Calculated properties

When orthorhombic Li2BaSi in No. 59 is calculated with HSE06 with spin–orbit coupling, the a-axis electrical conductivity per relaxation time σ/τ of the undoped material at 300 K is 10 ×10¹⁸ per Ω m s, the a-axis electrical conductivity per relaxation time σ/τ of the undoped material at 600 K is 15 ×10¹⁸ per Ω m s, the a-axis electrical conductivity per relaxation time σ/τ of the undoped material at 900 K is 20 ×10¹⁸ per Ω m s, the intrinsic b-axis conductivity normalised by the relaxation time τ at 300 K is 3.9 ×10¹⁸ per Ω m s, the intrinsic b-axis conductivity normalised by the relaxation time τ at 600 K is 5.9 ×10¹⁸ per Ω m s and the intrinsic b-axis conductivity normalised by the relaxation time τ at 900 K is 8.1 ×10¹⁸ per Ω m s.